First-principles data

compound & symmetry & system & method & remark & result \\
\hline
SrPd2Pb2 & P4/nmm & - & r²SCAN & - & electronic DOS in a window of about ±0.2 eV centered on the Fermi energy 0.527 states/eV per atom \\
Al3 As1 In1 Sb3 & P3m1 & - & PET-OMat-S (machine-learned potential) & - & C$_{44}$ 22.36 GPa; Poisson's ratio (Voigt–Reuss–Hill average) 0.269; estimated Vickers hardness (empirical correlation) 3.987 GPa; longitudinal sound speed in the polycrystalline material 4.359 km/s; transverse acoustic velocity v$_T$ in polycrystalline form 2.452 km/s; Θ$_D$ (elastic) 261.2 K \\
N1 Nb2 Zr1 & P4/nmm & - & LDA & - & electronic DOS in a window of about ±0.2 eV centered on the Fermi energy 0.746 states/eV per atom \\
Ba1 O3 Sr3 & Imm2 & - & SevenNet-l3i5 (machine-learned potential) & - & bulk modulus B$_0$ 42 GPa \\
CoCu3Ni4 & P4/mmm & - & SevenNet-l3i5 (machine-learned potential) & without LO-TO splitting & highest phonon wavenumber at q = 0 (without LO–TO splitting) 311 cm⁻¹ \\
Au7 Cu2 In2 & Immm & - & optB88-vdW & - & electronic DOS in a window of about ±0.4 eV centered on the Fermi energy 0.305 states/eV per atom \\
Ca3 Ge1 O5 & P$\bar{4}$3m & -1% equibiaxial strain in (001) & SevenNet-l3i5+D3(BJ) (machine-learned potential) & - & total energy per atom referenced to zero strain 0.816 meV per atom; average in-plane normal stress (+ tensile, − compressive) -0.923 GPa \\
Mo3 Ru1 V4 & P4/mmm & - & r²SCAN & - & density ρ 8.712 g/cm³; average nearest-neighbor distance ⟨d$_{NN}$⟩ 2.635 Å; a-axis lattice constant 3.040 Å; lattice parameter c 12.22 Å; average distance from the Ru site to its 14 nearest neighbors 2.804 Å \\